{"compound": "amorphous In-Ga-Zn-O (In:Ga:Zn = 2:1:1)", "system": "In atom (bonded to 6 O; 3.50 Å from the defect) at an O vacancy with one H 2.6 Å away (charge -1; as H on metal; the missing O was bonded to 2 In and 2 Zn; the metals nearest to the vacant site are Zn at 1.6 Å, In at 1.9 Å, In at 2.1 Å, Zn at 2.5 Å and Zn at 3.5 Å)", "method": "HSE06 on r2SCAN geometries", "remark": "such values missed their lab check, which had only other elements; a learned potential made the glass; metals trap two of the electrons, and in HSE06 such forms are almost never as stable as charge +1", "¹¹⁵In NMR quadrupolar coupling parameter C_Q [MHz]": 178}
{"compound": "amorphous In-Ga-Zn-O (In:Ga:Zn = 3:2:1)", "system": "In atom (bonded to 6 O; to 5 O without the defect; 3.41 Å from the defect) at an O vacancy holding one H (charge -1; as H on metal; the missing O was bonded to 1 In and 2 Ga; nearest metals Ga at 1.8 Å, In at 2.4 Å, Ga at 2.8 Å, In at 3.4 Å and Ga at 3.5 Å)", "method": "r²SCAN", "remark": "such values missed their lab check, which had only other elements; a learned potential made the glass; it may ionize in a larger cell; metals trap two of the electrons, and in HSE06 such forms are almost never as stable as charge +1", "¹¹⁵In NMR quadrupolar coupling parameter C_Q [MHz]": -239, "quadrupolar asymmetry parameter η_Q": 0.46}
{"compound": "amorphous In-Ga-Zn oxide (In:Ga:Zn = 4:1:1)", "system": "In atom (bonded to 5 O; to 6 O without the defect; 2.57 Å from the defect) at an O vacancy holding two H (charge +2; as one H on metal and a hydroxyl; the missing O was bonded to 4 In; nearest metals In at 2.1 Å, In at 2.3 Å, In at 2.5 Å, In at 2.6 Å and Ga at 3.3 Å)", "method": "LAK on r2SCAN geometries", "remark": "such values missed their lab check, which had only other elements; a learned potential made the glass", "¹¹⁵In NMR quadrupolar coupling parameter C_Q [MHz]": -285}
{"compound": "a-In-Ga-O (cation ratio In:Ga = 1:2)", "system": "In atom (bonded to 6 O; to 5 O without the defect; 3.38 Å from the defect) at an O vacancy with one H 3.6 Å away (charge -1; as H on metal; the missing O was bonded to 1 In and 2 Ga; the metals nearest to the vacant site are In at 1.5 Å, Ga at 1.7 Å, In at 2.5 Å, Ga at 3.0 Å and Ga at 3.3 Å)", "method": "HSE06 on r2SCAN geometries", "remark": "such values missed their lab check, which had only other elements; a learned potential made the glass; metals trap two of the electrons, and in HSE06 such forms are almost never as stable as charge +1", "¹¹⁵In NMR quadrupolar coupling parameter C_Q [MHz]": 161}
{"compound": "a-In-Zn-O (cation ratio In:Zn = 2:1)", "system": "In atom (bonded to 6 O; to 5 O without the defect; 3.70 Å from the defect) at an O vacancy holding one H (charge +1; as H on metal; the missing O was bonded to 4 In and 1 Zn; nearest metals Zn at 2.1 Å, In at 2.3 Å, In at 2.3 Å, In at 2.5 Å and In at 2.7 Å)", "method": "r²SCAN", "remark": "such values missed their lab check, which had only other elements; a learned potential made the glass", "¹¹⁵In NMR quadrupolar coupling parameter C_Q [MHz]": 126, "quadrupolar asymmetry parameter η_Q": 0.66}
{"compound": "amorphous In-Ga-Zn-O (In:Ga:Zn = 2:1:3)", "system": "In atom (bonded to 5 O; to 6 O without the defect; 2.16 Å from the defect) at an O vacancy (charge +2; the missing O was bonded to 3 In and 1 Zn; nearest metals Zn at 2.1 Å, In at 2.2 Å, In at 2.4 Å, In at 2.6 Å and In at 3.5 Å)", "method": "LAK on r2SCAN geometries", "remark": "such values missed their lab check, which had only other elements; a learned potential made the glass; includes a lasting rearrangement of the glass", "¹¹⁵In NMR quadrupolar coupling parameter C_Q [MHz]": 242}
{"compound": "a-InGaZnO₄ cooled at a rate of 3 × 10¹² K/s", "system": "In atom (bonded to 5 O at 2.05 to 2.36 Å), defect-free, melt-quenched sample 6", "method": "r2SCAN with semicore states", "remark": "such values missed their lab check, which had only other elements; a learned potential made the glass", "¹¹⁵In NMR quadrupolar coupling parameter C_Q [MHz]": 212}
{"compound": "a-In-Ga-O (cation ratio In:Ga = 3:1)", "system": "In atom (with a share of the trapped electrons; neighbours O at 2.06, 2.13, 2.23 and 2.27 Å; nearest metal In at 2.71 Å; 2.03 Å from the defect) at an O vacancy with one H 3.7 Å away (charge -1; as H on metal; the missing O was bonded to 2 In and 1 Ga; the metals nearest to the vacant site are In at 2.0 Å, In at 2.0 Å, In at 3.4 Å, In at 3.4 Å and In at 3.5 Å)", "method": "HSE06 on r2SCAN geometries", "remark": "such values missed their lab check, which had only other elements; a learned potential made the glass; metals trap two of the electrons, and in HSE06 such forms are almost never as stable as charge +1", "¹¹⁵In NMR quadrupolar coupling parameter C_Q [MHz]": 342, "quadrupolar asymmetry parameter η_Q": 0.83}
{"compound": "a-In-Ga-O (cation ratio In:Ga = 2:1)", "system": "In atom (with a share of the trapped electrons; neighbours O at 2.17, 2.20, 2.23 and 2.44 Å; nearest metal In at 2.83 Å; 1.68 Å from the defect) at an O vacancy (charge 0; the missing O was bonded to 2 In and 1 Ga; nearest metals In at 1.7 Å, In at 1.9 Å, Ga at 2.0 Å, In at 3.6 Å and In at 3.8 Å)", "method": "r²SCAN", "remark": "such values missed their lab check, which had only other elements; a learned potential made the glass", "¹¹⁵In NMR quadrupolar coupling parameter C_Q [MHz]": -187, "quadrupolar asymmetry parameter η_Q": 0.66}
{"compound": "a-In-Zn-O (cation ratio In:Zn = 1:1)", "system": "In atom (with a share of the trapped electrons; neighbours O at 2.12, 2.22, 2.29 and 2.38 Å; nearest metal Zn at 2.84 Å; 1.95 Å from the defect) at an O vacancy with one H 3.6 Å away (charge -1; as H on metal; the missing O was bonded to 1 In and 3 Zn; the metals nearest to the vacant site are In at 2.0 Å, Zn at 2.1 Å, In at 2.4 Å, In at 2.6 Å and Zn at 3.1 Å)", "method": "LAK on r2SCAN geometries", "remark": "such values missed their lab check, which had only other elements; a learned potential made the glass; it may ionize in a larger cell; metals trap two of the electrons, and in HSE06 such forms are almost never as stable as charge +1", "¹¹⁵In NMR quadrupolar coupling parameter C_Q [MHz]": -242, "quadrupolar asymmetry parameter η_Q": 0.43}
{"compound": "a-In-Zn-O (cation ratio In:Zn = 5:1)", "system": "In atom (bonded to 5 O; 3.85 Å from the defect) at an O vacancy with one H 2.8 Å away (charge -1; as H on metal; the missing O was bonded to 3 In; the metals nearest to the vacant site are In at 1.5 Å, In at 1.9 Å, In at 2.3 Å, In at 2.8 Å and In at 3.4 Å)", "method": "LAK on r2SCAN geometries", "remark": "such values missed their lab check, which had only other elements; a learned potential made the glass; metals trap two of the electrons, and in HSE06 such forms are almost never as stable as charge +1", "¹¹⁵In NMR quadrupolar coupling parameter C_Q [MHz]": 84}
{"compound": "a-In-Ga-O (cation ratio In:Ga = 1:1)", "system": "In atom (bonded to 6 O; 3.36 Å from the defect) at interstitial H (charge +1; as a hydroxyl; nearest metals In at 2.6 Å, In at 2.6 Å, In at 3.0 Å, In at 3.4 Å and In at 3.4 Å)", "method": "r²SCAN", "remark": "such values missed their lab check, which had only other elements; a learned potential made the glass; the sign means little, as η is near 1", "¹¹⁵In NMR quadrupolar coupling parameter C_Q [MHz]": 143, "quadrupolar asymmetry parameter η_Q": 1}
{"compound": "amorphous In-Ga-Zn-O (In:Ga:Zn = 3:1:1)", "system": "In atom (bonded to 6 O; 3.52 Å from the defect) at an O vacancy with one H 2.7 Å away (charge -1; as H on metal; the missing O was bonded to 4 In; the metals nearest to the vacant site are In at 1.9 Å, In at 2.3 Å, In at 2.6 Å, In at 2.7 Å and In at 2.8 Å)", "method": "HSE06 on r2SCAN geometries", "remark": "such values missed their lab check, which had only other elements; a learned potential made the glass; it may ionize in a larger cell; metals trap two of the electrons, and in HSE06 such forms are almost never as stable as charge +1", "¹¹⁵In NMR quadrupolar coupling parameter C_Q [MHz]": 387}
{"compound": "amorphous In₂O₃", "system": "In atom (bonded to 5 O; 3.74 Å from the defect) at interstitial H (charge -1; as a hydroxyl; nearest metals In at 2.5 Å, In at 2.6 Å, In at 2.8 Å, In at 2.9 Å and In at 3.0 Å)", "method": "r²SCAN", "remark": "such values missed their lab check, which had only other elements; a learned potential made the glass; it may ionize in a larger cell; metals trap two of the electrons, and in HSE06 such forms are almost never as stable as charge +1; includes a lasting rearrangement of the glass", "¹¹⁵In NMR quadrupolar coupling parameter C_Q [MHz]": 165, "quadrupolar asymmetry parameter η_Q": 0.73}
{"compound": "amorphous In-Ga-Zn-O (In:Ga:Zn = 2:3:1)", "system": "In atom (bonded to 5 O; 3.94 Å from the defect) at interstitial H (charge +1; as a hydroxyl; nearest metals Ga at 2.5 Å, Zn at 2.6 Å, Zn at 2.8 Å, In at 2.9 Å and In at 2.9 Å)", "method": "LAK on r2SCAN geometries", "remark": "such values missed their lab check, which had only other elements; a learned potential made the glass", "¹¹⁵In NMR quadrupolar coupling parameter C_Q [MHz]": 210}
{"compound": "amorphous In-Ga-Zn-O (In:Ga:Zn = 10:1:1)", "system": "In atom (bonded to 5 O; 3.85 Å from the defect) at interstitial H (charge -1; as a hydroxyl; nearest metals In at 2.4 Å, In at 2.7 Å, In at 2.8 Å, Ga at 2.9 Å and In at 3.4 Å)", "method": "r²SCAN", "remark": "such values missed their lab check, which had only other elements; a learned potential made the glass; the structure isn't a minimum in HSE06; it may ionize in a larger cell; metals trap two of the electrons, and in HSE06 such forms are almost never as stable as charge +1; includes a lasting rearrangement of the glass", "¹¹⁵In NMR quadrupolar coupling parameter C_Q [MHz]": -190, "quadrupolar asymmetry parameter η_Q": 0.76}